Computed values

Within transition-state theory on r2SCAN+rVV10 (no better than guessing on published processes), the initial uptake of (2,4-dimethylpentadienyl)(ethylcyclopentadienyl)ruthenium after the inhibitor aniline (100 Pa; a layer with a one-molecule gap in each cell wherever it stays) on bare TiN(100) compared with a-Si₃N₄ terminated by 4.3 NH₂ and 4.3 NH groups per nm² (10 Pa precursor partial pressure) (remark: this method missed its lab check on sticking probabilities; first steps on ideal surfaces, not a film's selectivity; one patch of a glass that a learned potential made; the limits are for a further step that takes 1 s or no time; the slab has a lower form; this approach missed its lab check on selectivity; uptake on Si3N4 may be too low; uptake on TiN(100) is rough) is found to have a lower limit of log10 of the uptake rate on TiN(100) over that on Si₃N₄ at 150 °C of -39.2 and an upper bound of the log10 uptake-rate ratio of TiN(100) to Si₃N₄ at 150 °C of -31.5.